DFT results

Q: What does r2SCAN meta-GGA give for interfacial Mo in the Cu(111)/N-TaN(0001) coincidence interface (N-terminated TaN, WC structure type) (one solute atom per 0.66 nm², matched at 4:3 surface cells, rotated by 30°, TaN strained by -0.6% and -0.6%) (remark: not checked against measurements; an idealized interface, with no sites tried inside the TaN; the two sides sheared, so it depends on the coverage; the fracture surfaces are metastable)?
A: The E_seg^FS, solute from a bulk substitutional site in Cu to the TaN fracture surface (negative = binding) is -3.04 eV.